[binary-encounter-Bethe (BEB) theory on G0W0 levels//ωB97X-D3(BJ)] gaseous TiCl3(acac), name: (acetylacetonato)trichlorotitanium (remark: not checked against measurements): total electron-impact ionization cross section at 10 eV = 0.0141 Å², total electron-impact ionization cross section at 12 eV = 0.837 Å², total electron-impact ionization cross section at 15 eV = 4.15 Å², total electron-impact ionization cross section at 20 eV = 10.6 Å², total electron-impact ionization cross section at 30 eV = 19.8 Å², total electron-impact ionization cross section at 50 eV = 27.4 Å²
[DFT (PBEsol)] a single Zn adatom on bare TiN(100), unreacted with the surface (remark: the same calculation in r2SCAN+rVV10 missed its lab check): energy released on adsorbing a free atom from vacuum (positive if exothermic) = 0.31 eV
[optB88-vdW//rev-vdW-DF2] reaction H2* → 2 H* on Si-terminated TaSi2(10-12) precovered with 15.7 H per nm², 1.53 nm² cell (remark: the same calculation in rev-vdW-DF2 missed its lab check on clean surfaces' barriers; the layer has a lower arrangement that the search missed; the surface itself rearranges; counts from the reactant's rearranged layer; the search may have missed a lower arrangement of the layer; DFT didn't follow the whole path): transition-state level on the energy profile, with the gas-phase reactant as zero = 0.99 eV
[r2SCAN+rVV10] single Ge atom adsorbed on monolayer 1T-ZrS2 (remark: may depend on the cell and k-mesh): nearest-neighbor S distance at the lowest-energy site = 2.43 angstrom, height above the topmost atom of the clean surface at the most stable adsorption site = 1.30 angstrom, Bader charge at the lowest-energy site = 0.94 e, adatom local spin magnetic moment, magnitude, by Hirshfeld analysis at the energetically most favorable site = 0.01 Bohr magnetons
[r2SCAN+rVV10] polar o-HfO2 (101) (bulk Pmn2_1, free-standing slab, 6 cation layers), indexed on a 3.4 × 5.1 × 3.8 Å cell, with 1 H2O taken up on each face per 26 Å² cell, faces named by its polarization as cut (remark: this method missed its lab check; the film left that phase as it relaxed, and what it became depends on the search; rough, as the bare film leaves this phase): integral adsorption energy per H2O, starting from the uncovered film (negative for exothermic uptake) = -1.874 eV
[rev-vdW-DF2] bare (10-10)-oriented AlN surface, ordered monolayer of C6H6O (R-OH → RO* + H*, R = phenyl, H* on a surface anion), 2.59 molecules per nm², 2 per cell (remark: this kind of calculation missed its lab check; such changes were mostly too negative): coating-induced work function change Δφ from the vacuum level shift under flat-band conditions = -0.83 eV
[DFT (PBEsol)] a single Ru adatom at a B step (with a triangular microfacet), with Ta in every third site of its edge, of Ru(0001) (remark: the added element's arrangement is assumed): total-energy difference, adatom at the base of the step minus adatom on the terrace = -0.711 eV
[HSE06 hybrid DFT] Si vacancy near the Al2O3/Si(001) interface, 0.4 Å into the Si from interface 2, the lower (001) face of Si against Al2O3, at a site bonded to 2 O + 2 Si (remark: one site in one model; one charge is only metastable; includes a wider rearrangement of the stack; the carrier is trapped on other atoms nearby; its rebonding leaves an atom further out short of a bond; not converged with the cell's size; this method missed its lab check; includes rebonding): ΔQ (+2/+1) = 3.4 amu^½ Å
[DD-PBE0 on HSE06 geometries] h-boron nitride (P6_3/mmc), Be_B–Be_B, at the measured lattice, charge +1, spin 3/2, about C1 symmetry, nucleus: B with 3 N at 1.42 to 1.45 Å, 3.12 Å from the atom with the most spin: ¹¹B Fermi contact term A_iso = -8.96 MHz, ¹¹B anisotropic hyperfine constant b (A∥ = a + 2b) = -1.56 MHz, ¹¹B quadrupolar coupling constant CQ = 3.68 MHz, spin density integrated over the atom's Voronoi cell = -0.029 electrons
[r2SCAN with HSE06 band edges] luzonite Ga0.75Al0.25As (P-43m), point defect W_i, an ordered alloy (remark: a lower state may be missing; a further charge may be stable): most positive stable charge = 2 e, lowest stable charge state q = 0.00 e
[r2SCAN meta-GGA] B diffusion along the coincidence interface of Rh(111) with Ta-terminated WC-type TaN(0001), matched at 16:13 surface cells, rotated by 13.9°, TaN strained by 1.5% and 1.5% (remark: this method missed its lab check; an idealized interface): energy of the segregated solute minus that at its most stable site in bulk Rh = -0.27 eV
[r2SCAN meta-GGA] amorphous Ga-Zn oxide (Ga:Zn = 1:1), O atom (bonded to 1 Ga and 2 Zn; 2.84 Å from the defect) at an O vacancy (charge 0; the missing O was bonded to 1 Ga and 3 Zn; nearest metals Zn at 1.6 Å, Ga at 1.6 Å, Zn at 1.8 Å, Ga at 3.0 Å and Zn at 3.0 Å) (remark: not checked against measurements; a learned potential made the glass; with the core hole its sign may differ): ΔEB(O 1s, initial state) with respect to the pristine-film O average = -0.48 eV, initial-state chemical shift of the O 1s XPS binding energy from the same atom's defect-free value = 0.01 eV
[r2SCAN+rVV10 on r2SCAN geometries] initially bare Cu(111), then modified (added N: 4.6 per nm²), recoil ejection of N from the surface, kick along the outward normal to the N atom, which has 4 N-Cu bonds to the surface and lies 0.03 Å below the highest atom, 0.66 nm² cell at 0 K (remark: the same calculation in r2SCAN missed its lab check on differences between elements' cohesive energies): energy to remove a neutral N atom to infinity without relaxation = 4.95 eV
[r2SCAN+rVV10] bare diamond(100), with symmetric dimers (2×1), C atom (in C4H12NSi; bonded to 3 H and N; one of 2 alike) of reacted SiMe3(NMe2) (split into C4H12NSi (on C) and CH3 (on C)), coverage 0.99 per nm² (remark: other products may be lower): min. C-H bond distance = 1.09 angstrom, d_max(C–H) = 1.10 angstrom, C–N bond length = 1.46 angstrom, vertical offset Δz from the highest non-H atom of the pre-adsorption surface = 2.8 angstrom
[B3LYP-D4/C-PCM with no outer waters] aqueous [Sb(C2H3O2)2(OH)(H2O)], seesaw, singlet, ligand bound by 2 carboxyl O; ligand, in any protonation state: acetate: O-H bond distance (most positive H) = 0.971 angstrom, ZPE = 362.6 kJ/mol, co-ordination number of the antimony centre = 4
[LAK with a full core hole on r2SCAN geometries] non-crystalline InGaZnO4 formed by cooling at 270 kelvin per picosecond, O atom (neighbours Ga at 1.88 Å (which has 5 O), In at 2.01 Å (5 O), In at 2.09 Å (6 O)), defect-free, quenched sample 8, rearranged to a lower form, 1 eV broadening, energy scale calibrated to ZnO's measured peak (remark: such values missed their lab check; a learned potential made the glass): oxygen K-edge XAS onset (0.25 Mb cross-section threshold) = 531.15 eV, normalized first moment of the O K-edge XAS spectrum over 528–548 eV = 538.73 eV, photon energy of the 1st of 4 absorption maxima at the oxygen K edge = 532.3 eV, photon energy of O K-edge absorption peak 2 of 4 = 534.8 eV, O K-edge photoabsorption peak location (no. 3 of 4) = 538.5 eV, O K-edge XAS peak position (4th of 4 peaks) = 545.3 eV